Calculated properties

Calculations on adsorbed Al(CH₂CHCH₂)(N(CH₃)₂)2 on Ni₂Al₃(101̄1) with Al termination with rev-vdW-DF2 yield a ΔZPE_ads of 0.02 eV, a net Bader charge of the adsorbate of -2.09 e, a ΔΦ upon adsorption (1 adsorbate per 1.93 nm²) of -0.43 eV and a highest adsorbate normal-mode frequency (harmonic approximation) of 3035 cm-1.
With rev-vdW-DF2, we obtain for Al(CH3CH(CH2)CH3)2(EtCp) adsorbed on Al-terminated NiAl(100) (remark: a bond is so stretched that an adsorbate may be little more than its pieces; an adsorbate's ring lies on the surface, and has nearly left its metal; some starts fell apart, so it may be short-lived) a ΔZPE_ads of -0.14 eV, a ΔΦ upon adsorption (1 adsorbate per 1.49 nm²) of -0.21 eV and a highest adsorbate normal-mode frequency (harmonic approximation) of 3006 cm-1.
Calculations on HCl adsorbed on Al-terminated D023-ZrAl3(110) with rev-vdW-DF2 yield a ΔZPE_ads of 0.01 eV, a net Bader charge of the adsorbate of -0.11 e, a ΔΦ upon adsorption (1 adsorbate per 1.47 nm²) of 0.26 eV and a highest adsorbate normal-mode frequency (harmonic approximation) of 2448 cm-1.